Computed values

## EuZn₂PAs (P3m1, No. 156), +1.2% shear strain between [11-20] and [1-100]
PBE results
remark: doubtful
D(E) averaged from about 0.2 eV below to about 0.2 eV above E_F: 0.363 states/eV per atom
spin polarisation in the vicinity of the Fermi level: 84.92 %

## HfZr₃CN₃ (Amm2, No. 38), -1.2% uniaxial strain along [001]
r2SCAN results
calculated E_gap: 0.0 eV

## gallium antimonide (I4mm, No. 107), at 1.5 GPa
r2SCAN+SOC results
N(E_F): 0.484 states/eV per atom
average Fermi velocity: 8.598 10⁵ m/s

## LaMnAu2 (P4/mmm), +2% biaxial strain in the (001) plane, other dimensions held
PBEsol results
D(E) averaged from about 0.2 eV below to about 0.2 eV above E_F: 0.703 states/eV per atom
average Fermi velocity: 4.188 10⁵ m/s
spin polarisation in the vicinity of the Fermi level: -28.31 %
maximum spin magnetic moment on a single atom: 3.984 μ_B
direction-averaged in-plane stress σ_ip (positive for tension): 3.421 GPa